First-principles data

According to rev-vdW-DF2//r2SCAN+rVV10, the reaction [C2H3O2]* + RuCpEt(CO)2 → [C2H3O2]Ru(C5H5)Et(CO)* + CO (RuCpEt(CO)2 = dicarbonyl(cyclopentadienyl)(ethyl)ruthenium) at a full inhibitor layer of acetic acid (bound by AcOH + OH* → C2H3O2* + H2O; 3.4 per nm²) on amorphous SiO2 surface bearing 4.1 OH groups per nm² (1.45 nm² cell) (remark: not checked against measurements; an unconfirmed saddle; one patch of a glass that a learned potential made; the slab has a lower form) has an ETS − E(separated reactants) of 1.81 eV and a ΔE‡ (from the adsorbed state) of 2.47 eV.
According to rev-vdW-DF2//r2SCAN+rVV10, the reaction O-[C6H11]* + Ru(EtCp)2 → O-Ru(EtCp)* + [C6H11]EtCp* (Ru(EtCp)2 = bis(ethylcyclopentadienyl)ruthenium) at a full inhibitor layer of 3-hexyne (bound by hexyne + H* → C6H11*; 2.8 per nm²), less one molecule per cell, on OH-terminated wz-CoO(0001), 5.7 bridge-bonded OH per nm², a model for cobalt's native oxide (1.40 nm² cell) (remark: not checked against measurements; a higher saddle may lie on the way; an unconfirmed saddle; this method nearly closes the oxide's gap) has an ETS − E(separated reactants) of 2.26 eV and a ΔE‡ (from the adsorbed state) of 3.08 eV.
According to rev-vdW-DF2//r2SCAN+rVV10, the reaction [C6H5O]* + MoCl5 → Cl* + [C6H5O]MoCl4 at a full inhibitor layer of phenol (bound by phenol → C6H5O* + H*; 1.7 per nm²) on a-Si3N4 with 4.3 NH2/nm² and 4.3 NH/nm² (1.16 nm² cell) (remark: not checked against measurements; from a constrained structure, not a true saddle; its edge-sharing tetrahedra may be unusually reactive; one patch of a glass that a learned potential made; the slab has a lower form) has an ETS − E(separated reactants) of 0.43 eV and a ΔE‡ (from the adsorbed state) of 1.83 eV.
According to HSE06-D3(BJ)//r2SCAN+rVV10 with a ωB97M-V cluster correction, the reaction Ru(tmm)(CO)3 → Ru(tmm)(CO)2* + CO (Ru(tmm)(CO)3 = tricarbonyl(trimethylenemethane)ruthenium) on Si(100)-(2×1), with one Cl on each dimer atom (1.18 nm² cell) (remark: r2SCAN+rVV10 missed its lab check on barriers) has an ETS − E(separated reactants) of 1.74 eV.
At the optB88-vdW//r2SCAN+rVV10 level, the reaction [C5H7O2]* + HfCpCl3 → Cl* + [C5H7O2]Hf(C5H5)Cl2* (HfCpCl3 = trichloro(cyclopentadienyl)hafnium) at a full inhibitor layer of acetylacetone (enol) (bound by Hacac + OH* → C5H7O2* + H2O; 3.3 per nm²) on amorphous HfO2 surface bearing 6.7 OH groups per nm² (1.19 nm² cell) (remark: not checked against measurements; from a constrained structure, not a true saddle; one patch of a glass that a learned potential made; the true top may be higher) shows an ETS − E(separated reactants) of 0.66 eV.
At the optB88-vdW//r2SCAN+rVV10 level, the reaction AlHMe2 → C2H6Al* + H* (by C-H scission, on the surface's metal atoms; AlHMe2 = hydridodimethylaluminium) at a full inhibitor layer of butanethiol (bound by BuSH → C4H9S* + ½ H2; 5.6 per nm²) on bare TiN(100) slab (1.78 nm² cell) (remark: not checked against measurements; an unconfirmed saddle; other bonds change too; the inhibitors move aside, over an unknown barrier; the reference layer relaxed to a lower form) shows an ETS − E(separated reactants) of 1.75 eV and a shift of the transition-state energy by the inhibitor, inhibited less uninhibited surface, each at its best site of 2.22 eV.
At the r2SCAN+rVV10 level, the reaction MoCl5 → MoCl4* + Cl* at a full inhibitor layer of aniline (bound by aniline → C6H6N* + H*; 3.6 per nm²) on adsorbate-free (111) surface of CoSi2 whose outermost trilayer is Si-Co-Si (1.10 nm² cell) (remark: not checked against measurements; an unconfirmed saddle) shows an ETS − E(separated reactants) of -0.87 eV and a shift of the transition-state energy by the inhibitor, inhibited less uninhibited surface, each at its best site of 2.39 eV.
At the rev-vdW-DF2//r2SCAN+rVV10 level, the reaction [C6H6N]* + Ta(NtBu)(NMe2)3 → NMe2* + [C6H6N]Ta(NtBu)(NMe2)2 (Ta(NtBu)(NMe2)3 = (tert-butylimido)tris(dimethylamido)tantalum) at a full inhibitor layer of aniline (bound by aniline → C6H6N* + ½ H2; 5.4 per nm²) on clean Cu(111) (1.48 nm² cell) (remark: not checked against measurements; a surface atom is drawn up, over an unknown barrier; an inhibitor lifts off the surface, over an unknown barrier; from a constrained structure, not a true saddle; the products lie above the transition state) shows an ETS − E(separated reactants) of 1.05 eV.